Simulation summary

In-Ga-O in the amorphous phase (In:Ga at. ratio 1:1), In atom (bonded to 6 O; 3.55 Å from the defect) at an O vacancy holding one H (charge +1; as H on metal; the missing O was bonded to 2 In and 1 Ga; nearest metals In at 1.8 Å, In at 2.0 Å, Ga at 2.8 Å, In at 3.6 Å and Ga at 3.7 Å) by LAK on r2SCAN geometries (remark: such values missed their lab check, which had only other elements; a learned potential made the glass; includes a lasting rearrangement of the glass) -> nuclear quadrupole interaction constant C_Q(¹¹⁵In) -128 MHz
rhodium on the aluminum sublattice at the asymmetric Σ75 boundary between (3 -4 0) and (2 -11 10) grains of CsCl-type RhAl misoriented by 52.2°, lowest arrangement found, 3.01 antisite atoms per nm² by PBEsol + Landauer transport (remark: the same calculation in r2SCAN missed its lab check on pure metals' clean boundaries; includes any change in the boundary's own structure) -> change in specific resistance relative to the clean grain boundary -0.32 fΩ m²
pair of bare Cu(111) and, as its reference, amorphous SiO2 with 4.1 OH/nm², initial uptake of MoCl5 after the inhibitor acetic acid (100 Pa; a layer with a one-molecule gap in each cell wherever it stays), precursor at 10 Pa by transition-state theory on r2SCAN+rVV10 (no better than guessing on published processes) (remark: this method missed its lab check on sticking probabilities; first steps on ideal surfaces, not a film's selectivity; one patch of a glass that a learned potential made; the slab has a lower form; this approach missed its lab check on selectivity; uptake on Cu(111) is rough) -> log10(R_Cu(111)/R_SiO2) for uptake at 250 °C 6.4
SiF(GeH3)3 + H2O2 → SiF(GeH3)2(OGeH3) + H2O (in water), undissociated molecules at 1 mol/L in pure water, no explicit solvent by r2SCAN-D4/SMD//B3LYP-D4 (remark: checked against only a few measurements) -> reaction free energy at 25 °C -438.0 kJ/mol
Ru(0001), with a quarter layer of O in hcp hollows (2×2), O atom (in CO; bonded to C) of reacted COS (split into CO (on Ru) and S (on Ru)), coverage 0.99 per nm² by r2SCAN ΔSCF on r2SCAN+rVV10 geometries (remark: not checked against measurements; other products may be lower) -> O 1s binding energy plus the adsorbate-free surface's work function minus the 1s binding energy of O bonded to C in gaseous COS -3.37 eV, ΔBE_initial(O 1s) vs. O bonded to C in COS(g), with Φ of the adsorbate-free surface added -0.07 eV, final-state component ΔE_final of the O 1s shift from O bonded to C in COS gas, after addition of the work function of the surface without adsorbate -3.30 eV
hexagonal lanthanum oxide (P-3m1, no. 164), antimony dopant on a lanthanum site (Sb_La), charge +2, on the O site with 4 La at 2.37 to 2.45 Å by r2SCAN meta-GGA (remark: such values missed their lab check) -> O 1s binding energy shift relative to defect-free bulk in the initial-state approximation (single atom 1.6 Å from the defect centre) -0.12 eV, initial-state chemical shift of the O 1s binding energy with respect to the defect-free host, averaged over 3 atoms located 2.1 Å from the center of the defect 0.72 eV, initial-state chemical shift of the O 1s binding energy with respect to the defect-free host, averaged over 3 atoms located 3.7 Å from the center of the defect 0.86 eV, initial-state chemical shift of the O 1s binding energy with respect to the defect-free host, averaged over 3 atoms located 3.8 Å from the center of the defect 0.03 eV
the reaction NCCN* → CCN* + N* on Ir(211) by rev-vdW-DF2 -> transition-state C–N bond length for the bond being broken 2.01 Å, imaginary frequency of the transition state (magnitude, rigid slab) 367 cm⁻¹, net adsorbate charge at the transition state from Bader analysis -1.03 e, ΔZPE‡ (forward) -0.05 eV
reaction H2* + Cl* → HCl* + H* on Al/Ni-terminated NiAl(110) precovered with 8.5 Cl per nm², 0.94 nm² cell by RPBE//rev-vdW-DF2 (remark: not checked against measurements) -> reaction energy for separately adsorbed reactants and products -0.08 eV
monoclinic hafnium oxide, arsenic dopant on a hafnium site (As_Hf), net spin 0 μB at charge +1 and 1 μB at charge 0 by HSE06 hybrid DFT (remark: one charge is never the lowest (negative U); the host also self-traps holes; such barriers missed their lab check, and real ones can be far lower) -> classical barrier for hole capture at charge state 0 (configuration-coordinate diagram) 0.18 eV, Eb (Marcus), hole capture, q = 0 0.06 eV
gas-phase dissociation AlEtCl⁻ → AlEt + Cl⁻ by ωB97M-V//ωB97X-D3(BJ) (remark: not checked against measurements) -> ΔE of dissociation at 0 K 1.60 eV
In-Zn-O in the amorphous phase (In:Zn at. ratio 1:1), O atom (neighbours Zn at 1.94 Å (which has 4 O), In at 2.09 Å (5 O), In at 2.24 Å (6 O), Zn at 2.27 Å (4 O); 1.68 Å from the defect) at an O vacancy (charge +2; the missing O was bonded to 1 In and 3 Zn; nearest metals Zn at 1.9 Å, In at 2.1 Å, Zn at 2.2 Å, Zn at 3.1 Å and Zn at 3.2 Å), 1 eV broadening, energy scale calibrated to ZnO's measured peak by LAK with a full core hole on r2SCAN geometries (remark: not checked against measurements; a learned potential made the glass) -> O K-edge σ_abs at peak 1 of 4 0.99 Mb, oxygen K-edge photoabsorption cross section at peak 2 of 4 0.59 Mb, O K-edge XANES peak cross-section (peak 3 of 4) 0.65 Mb, photoabsorption cross-section σ at O K-edge peak 4 of 4 0.52 Mb
dissociative electron capture by gaseous IrCl3 to give IrCl2 + Cl⁻ by ωB97M-V//ωB97X-D3(BJ) (remark: not checked against measurements) -> thermochemical threshold at 0 K -1.25 eV
low-density a-InGaZnO4 (ρ = 5.24 g/cm³), O atom (bonded to 1 In and 2 Ga; 2.91 Å from the defect) at an O vacancy holding one H (charge +1; as H on metal; the missing O was bonded to 1 Ga and 2 Zn; nearest metals Ga at 1.9 Å, Zn at 2.1 Å, Zn at 2.2 Å, Zn at 3.0 Å and Ga at 3.0 Å) by r2SCAN meta-GGA (remark: not checked against measurements; a learned potential made the glass; includes a lasting rearrangement of the glass; without the cell's charged background, about 0.2 eV higher per unit of positive charge; with the core hole its sign may differ) -> initial-state ΔBE(O 1s) vs. the O mean in the defect-free film 0.65 eV, O 1s BE shift (initial state only, same atom, defective minus pristine) 0.31 eV
surface reaction TiBr4* + AlI2* → AlBrI2* + TiBr3* on the Al-terminated γ-TiAl(110) surface by harmonic transition-state theory on optB88-vdW//rev-vdW-DF2 (remark: the same calculation in rev-vdW-DF2 missed its lab check on barriers; further bonds break past the saddle) -> log10 of the forward rate constant in site⁻¹ s⁻¹ at 200 °C and unit coverages 10.0, log10 of the forward rate constant in site⁻¹ s⁻¹ at 300 °C and unit coverages 10.5, log10 of the forward rate constant in site⁻¹ s⁻¹ at 400 °C and unit coverages 10.8, log10 of the site-normalized backward rate constant in s⁻¹ at unit coverages, 300 °C 12.0
gas-phase dissociation ZnEt2(PMe3)⁻ (in loosely held pieces) → ZnEt(PMe3)⁻ (as loosely held pieces) + C2H5 by ωB97M-V//ωB97X-D3(BJ) (remark: not checked against measurements; the ion is at best metastable; a dipole-bound anion wouldn't show in this basis) -> ΔE of dissociation at 0 K 1.55 eV
gaseous AlMe2(SiMe3), name: dimethyl(trimethylsilyl)aluminium by binary-encounter-Bethe (BEB) theory on Hartree-Fock orbitals with an ωB97M-V threshold (remark: not checked against measurements) -> peak value of the total electron ionisation cross-section Q_ion 21.6 Å², electron energy at which the ionization cross section peaks 68 eV